We ran r²SCAN+rVV10 with HSE06 band edges on Cu2CdSnS4(001) (I-42m) with a Cu3NbSe4(100) (P-43m) overlayer and found that its valence band lineup (film measured from the substrate) is -0.230 eV and its conduction band lineup (film measured from the substrate) is 0.849 eV.
When a vertical InOBr/WSSe heterostructure of monolayers is calculated with HSE06 with r²SCAN's spin-orbit shift, the computed band gap of the bottom layer is 1.90 eV and the computed band gap of the top layer is 3.65 eV.
We ran r²SCAN+rVV10 on RbYS2(10-14) (R-3m) grown on CsS(011) (Immm) and found that its work of separation (WoS) is 0.312 J/m2, its minimum interfacial distance is 3.24 Å and its dipole-induced potential shift at the interface is 0.913 eV.
We ran r²SCAN+rVV10 on the corundum-type In2O3(11−20)–Ag(111) interface (remark: this method failed a lab check: a work of adhesion's change between two substrates) and found that its interfacial cleavage energy is 1.17 J/m2, its work of adhesion (capped at twice the metal surface energy) is 1.17 J/m2 and its θc is 93.1 deg.